compound; symmetry; functional; formation energy from the elements [eV/atom]
CeNiP; P6_3/mmc, no. 194; r²SCAN; -1.28
KMnSe2; C2/c, no. 15; PBE; -0.79
Gd2Ge2WSiO12; P312; r2SCAN+U; -2.71
NaMg2Cd2P3; R-3m, no. 166; PBEsol; -0.41
cesium tetrafluoroaluminate; P-62m, no. 189; r²SCAN; -3.67
Al2CrS4; I222, no. 23; r²SCAN; -1.07
Ho3NiPt2Sn3; P-62m, no. 189; PBE; -0.97
WOs2; I4/mmm, no. 139; PBE; 0.12